Computed values

Se vacancy with added N near the interface of amorphous HfO2 on monolayer WSe2, 1.6 Å into the monolayer WSe2 from interface 1
functional: HSE06+D3(BJ)
remark: one site in one model; not checked against measurements
passivation reaction energy (negative if exothermic) exchanging atoms with N2 molecules (Fermi level at mid-gap of monolayer WSe2): -2.25 eV
passivation reaction energy (negative if exothermic) from NH3, releasing 3/2 H2 (Fermi level at mid-gap of monolayer WSe2): -1.13 eV

N-decorated O vacancy near the interface of amorphous SiO2 on amorphous InGaZnO4 (interface model 2), 0.5 Å into the amorphous SiO2 from interface 2
functional: HSE06
remark: one site in one model; includes a wider rearrangement of the stack; not checked against measurements
reaction energy of passivation with N2 as the atomic reservoir, E_F at midgap of amorphous InGaZnO4 (negative if exothermic): 1.32 eV
E_reaction (passivation by NH3, −3/2 H2) at E_F = E_midgap of a-InGaZnO4, negative for exothermic: 2.43 eV

O vacancy with added N near the amorphous Al2O3/amorphous InGaZnO4 interface, 1.6 Å into the amorphous InGaZnO4 from interface 2
functional: r²SCAN
remark: one site in one model; includes a wider rearrangement of the stack; a lower structure may be missing; an unsure charge correction; not checked against measurements
reaction energy of passivation with N2 as the atomic reservoir, E_F at midgap of amorphous InGaZnO4 (negative if exothermic): 3.01 eV
E_reaction (passivation by NH3, −3/2 H2) at E_F = E_midgap of a-InGaZnO4, negative for exothermic: 4.00 eV

V_O + N near the interface of a-Al2O3 on bixbyite In2O3(001), 1.2 Å into the amorphous Al2O3 from interface 1
functional: HISS
remark: one site in one model; a lower structure may be missing; not checked against measurements
passivation energy (negative if exothermic) referenced to molecular N2, for E_F at mid-gap in bixbyite In2O3: 3.55 eV
passivation reaction energy (negative if exothermic) from NH3, releasing 3/2 H2 (Fermi level at mid-gap of bixbyite In2O3): 4.78 eV

O vacancy with added N near the amorphous HfO2/amorphous In3GaZn2O8 interface, 6.4 Å into the amorphous In3GaZn2O8 from interface 1
functional: r²SCAN
remark: one site in one model; a lower structure may be missing; includes a wider rearrangement of the stack; not checked against measurements
reaction energy of passivation with N2 as the atomic reservoir, E_F at midgap of amorphous In3GaZn2O8 (negative if exothermic): 3.13 eV
E_reaction (passivation by NH3, −3/2 H2) at E_F = E_midgap of a-In3GaZn2O8, negative for exothermic: 4.12 eV

O vacancy with added N near the amorphous Al2O3/amorphous In3GaZn2O8 interface, 0.4 Å into the amorphous Al2O3 from interface 1
functional: r²SCAN
remark: one site in one model; a lower structure may be missing; not checked against measurements
reaction energy of passivation with N2 as the atomic reservoir, E_F at midgap of amorphous In3GaZn2O8 (negative if exothermic): 3.88 eV
E_reaction (passivation by NH3, −3/2 H2) at E_F = E_midgap of a-In3GaZn2O8, negative for exothermic: 4.87 eV

an O vacancy with added N near the interface of amorphous Al2O3 on amorphous InGaZn4O7, 6.4 Å into the amorphous InGaZn4O7 from interface 1
functional: HISS
remark: one site in one model; a lower structure may be missing; includes a wider rearrangement of the stack; not checked against measurements
reaction energy of passivation with N2 as the atomic reservoir, E_F at midgap of amorphous InGaZn4O7 (negative if exothermic): 2.20 eV
E_reaction (passivation by NH3, −3/2 H2) at E_F = E_midgap of a-InGaZn4O7, negative for exothermic: 3.43 eV

O vacancy with added N near the amorphous HfO2/amorphous InGaZn4O7 interface, 1.8 Å into the amorphous InGaZn4O7 from interface 1
functional: HISS
remark: one site in one model; a lower structure may be missing; includes a wider rearrangement of the stack; not checked against measurements
reaction energy of passivation with N2 as the atomic reservoir, E_F at midgap of amorphous InGaZn4O7 (negative if exothermic): 1.31 eV
E_reaction (passivation by NH3, −3/2 H2) at E_F = E_midgap of a-InGaZn4O7, negative for exothermic: 2.54 eV